Simulation summary

| Compound | Space group | Case | Theory | Remark | Result |
|---|---|---|---|---|---|
| yttrium monoaluminate perovskite | - | Se_Al defect, 1 in 8 | r2SCAN | - | ΔE_sub 11.12 eV |
| CoGe2 | - | (100) film, about 7 Å thick, with Ni for the outermost Co | PBEsol | - | work function φ 4.73 eV |
| Co₂TlSe₂ (1 0 1) | I4/mmm, No. 139 | 7.3 Å film | BEEF-vdW | - | density of states N(E) averaged over approximately E_F ± 0.2 eV 0.635 states/eV per atom; maximum site-projected spin moment 0.000 μ_B |
| MgCdZnS₃ | C2, No. 5 | Ga_Cd defect, 1 in 5 | r2SCAN | - | length of lattice vector a 5.615 Å; lattice constant b 17.01 Å; lattice constant c 3.972 Å; mean dopant-site bond length (CN = 4) 2.446 Å; relative variation of the volume per atom -0.183 % |
| SnPt₃Se₈ | P3̄m1, No. 164 | In_Pt defect (site 1 of 2), 1 in 9 | r2SCAN+D3(BJ) | - | density of states N(E) averaged over approximately E_F ± 0.4 eV 0.150 states/eV per atom |
| Ti2RhC | R-3m | - | r2SCAN | - | length of lattice vector a 2.990 Å; lattice constant c 19.64 Å |
| Pt₄S₃Se₄Te | Cm, No. 8 | Pt_S (q = 0) defect (site 3 of 3), 24-atom cell, from the pure elements | rVV10 | doubtful: it relaxed to a cell whose proportions differ from the given one's by over 8% | defect formation enthalpy ΔH_f 1.16 eV |
| SiO2 | Pnnm | N substituting for O (site 1 of 3), 6.25% N | TASK | - | total magnetization of the cell 1 μ_B; maximum site-projected spin moment 0.614 μ_B |
| Cs₂BiF₆ | Fm3̄m, No. 225 | - | PBEsol | - | heat of formation -2.44 eV/atom |
| MoInO₄ (0 0 1) | P2₁/c, No. 14 | 3.6 Å film | PBEsol+SOC | - | maximum site-projected spin moment 0.724 μ_B; maximum magnitude of the site-projected orbital moment 0.022 μ_B |
| Ta₄MoSi₃C₈ | P3m1, No. 156 | - | r2SCAN | - | length of lattice vector a 3.222 Å; lattice constant c 22.35 Å |
| Mg₂ZrTiO₆ | P2₁/c, No. 14 | - | r2SCAN | doubtful | electron band mass 1.24 m_e |
| alpha-Sr₂VO₄ | I4/mmm, No. 139 | Cu_V defect, 1 in 5 | HISS | - | total magnetization of the cell 3 μ_B; maximum site-projected spin moment 0.799 μ_B |
| MgPd₂Ag₆ | C2/m, No. 12 | - | EAM (force field) | - | bulk modulus B 101 GPa |
| LaNiCuGa | R3m, No. 160 | - | PBEsol | without LO-TO splitting | highest Γ-point phonon frequency 237 1/cm |
| Mg2Cd3S3Te2 | R3m | (11-20) surface, 4.3 Å film | WC | - | conduction band minimum below the vacuum level 3.12 eV |
| RbICl | P1̄, No. 2 | Na_Rb defect, 1 in 10 | BEEF-vdW | doubtful: it includes the strain energy of another functional's geometry | ΔE_sub 0.66 eV |
| RhPt4Pd7 | P-3m1 | - | mBEEF | - | density of states N(E) averaged over approximately E_F ± 0.4 eV 1.572 states/eV per atom |
| Sc₃PtGa₂Al₃ | P6̄2m, No. 189 | - | PBEsol | without LO-TO splitting | highest Γ-point phonon frequency 372 1/cm |
| Pb₂CdSeTe₂ | P3m1, No. 156 | Oᵢ (q = 0) defect, 24-atom cell, from the pure elements | HSE06 | doubtful: it includes the strain energy of another functional's geometry | defect formation enthalpy ΔH_f -0.54 eV |
| CrCo₃ | - | (0001) surface slab, about 8 Å thick, with Ir for the outermost Co | LDA | - | density of states N(E) averaged over approximately E_F ± 0.2 eV 1.206 states/eV per atom |
| Fe2Co3 | - | (0001) film, about 8 Å thick ({111} on the underlying cubic axes), with Ni for the outermost Co | N12 | - | calculated VBM–CBM gap 0.00 eV |
| ZrRu₂Si₂ (1 0 0) | I4/mmm, No. 139 | 6.1 Å film | PBEsol | - | density of states N(E) averaged over approximately E_F ± 0.2 eV 0.647 states/eV per atom |
| MgSc₂B₆ (101̄0) | P6/mmm, No. 191 | 9.3 Å film | HSEsol | - | calculated VBM–CBM gap 0.00 eV |